## AgCu5 (space group P4/mmm), (110) surface, 3.7 Å film
DFT-r2SCAN results
density of states within about 0.2 eV of the Fermi level: 0.291 states/eV per atom

## Zr3AlS (space group Cmcm), neutral antisite sulfur on the aluminum sublattice, calculated in a cell of 30 atoms
DFT-r2SCAN results
mean outward shift of the defect site's first shell of neighbours: -0.089 Å
largest shift of a host atom: 0.191 Å

## Ca3Au4Sn (space group R-3m), neutral missing calcium atom (8-fold site), 32-atom host supercell, chemical potentials taken from the elemental phases
r²SCAN+SOC results
remark: doubtful: it includes the strain energy of another functional's geometry
defect formation energy: 2.5 eV

## Y5Ir2 (space group C2/c)
r²SCAN+SOC results
computed band gap: 0.0 eV